DFT results

triclinic C10H8Cl3NOS [P-1, No. 2] / hybrid DFT (HSE06) / calculated band gap: 4.4 eV
trigonal KAgCrBr6 [P312, No. 149] / r²SCAN+U+rVV10 / magnetisation: 0.084 T / spin polarisation at Fermi level: 100 %
Sr6La3Cu3Ti3O20 [Cm] / DFT (r2SCAN) / nearest neighbours (Cu–O): 1.87 Å / nearest neighbours (Ti–O): 1.87 Å / nearest neighbours (La–O): 2.26 Å / nearest neighbours (Sr–O): 2.42 Å
orthorhombic HfZr2Rh5 [Pbam, No. 55] / DFT (r2SCAN) / states at the Fermi level per eV per atom of its element (Hf 5d): 0.24 / states at the Fermi level per eV per atom of its element (Zr 4d): 0.34 / states at the Fermi level per eV per atom of its element (Rh 4d): 0.32
hexagonal Mg5Au3Sn [P63/mcm, No. 193] / DFT (r2SCAN) / volume: 19 Å³ per atom
orthorhombic Mg3Ir [Pnma, No. 62] / DFT (r2SCAN) / colour CIELAB (L*): 81 / colour CIELAB (a*): 1 / colour CIELAB (b*): 1 / colour CIELAB (C*): 1
monoclinic PON3H6 [P21/c, No. 14] / r²SCAN+rVV10 shifted to the HSE06 gap / onset of direct absorption at 1 per μm: 7.02 eV / calculated onset above band gap: 0.49 eV / onset of direct absorption at 10 per μm: 8.29 eV / direct absorption at 589 nm: 0.00 per μm / efficiency of an ideal solar cell 0.5 μm thick by direct absorption: 0.0 %
hexagonal Ti3RhIrIn3 [P-6, No. 174] / DFT (r2SCAN) / elastic constant (C11): 241 GPa / elastic constant (C12): 115 GPa / elastic constant (C13): 84.7 GPa / elastic constant (C33): 233 GPa / elastic constant (C44): 70.3 GPa